Computed values

## trigonal LiBiMnCl₆ (#163)
r2SCAN+U+rVV10 results
volume: 24.0 A^3/atom

## triclinic NiVF₆ (#2)
r2SCAN+U results
compression modulus: 32 GPa

## cubic Ta₆WAl (#200)
r2SCAN results
ω_p: 3.17 eV
root-mean-square Fermi velocity: 2.82 ×10⁵ m/s
ρ_0 × λ: 15.1 ×10⁻¹⁶ Ω m²

## monoclinic rubidium tetrabromozincate (Rb₂ZnBr₄) (#14)
r2SCAN+rVV10 results
slope of E_g versus pressure: 51.6 meV/GPa
calculated dE_g/d ln V: -0.79 eV
calculated rate of change of the minimum vertical gap with the natural logarithm of volume: -0.79 eV
bulk modulus under hydrostatic loading: 15.3 GPa

## monoclinic Y₄NiPd (#15)
r2SCAN results
reflectivity at 450 nm: 45 %
reflectivity at 550 nm: 47 %
reflectivity at 633 nm: 51 %
reflectivity at 650 nm: 52 %

## monoclinic Ag₃BiF₇ (#8)
r2SCAN results
EFG V_zz (Bi): -14.6 ×10²¹ V/m²
EFG asymmetry parameter η at the Bi site: 0.73
absolute value of the nuclear quadrupole coupling constant of bismuth: 149 MHz
highest-frequency Bi NQR line: 23.7 MHz

## orthorhombic Ge₂ON₂ (#44)
r2SCAN shifted to the HSE06 gap results
long-wavelength refractive index: 1.91
high-frequency dielectric constant: 3.64
n(589 nm): 1.94
long-wavelength birefringence: 0.111
birefringence at a wavelength of 589 nm: 0.117
reciprocal dispersive power: 37
lab value: Ge2ON2 (phase not stated): refractive index = 1.8 (film, GeO2 layer nitrided by long ammonia anneal)

## rhombohedral Ca₃Pd₈Au (#160)
r2SCAN results
ε′(633 nm): -6.5
imaginary part of the dielectric function at 633 nm: 15